Simulation summary

With PBEsol, we obtain for hexagonal CeNi2Cu3 (space group P6/mmm, hexagonal) a bulk modulus of 146 GPa.
Calculations on La4SeSI4 (space group R-3m) with r2SCAN+D4 yield a bulk modulus of 23 GPa.
Calculations on GaZrCl (space group P4/nmm) with r2SCAN yield a bulk modulus of 41 GPa.
Calculations on cubic KHfO3 (space group Pm-3m, cubic) with r2SCAN yield a bulk modulus of 147 GPa.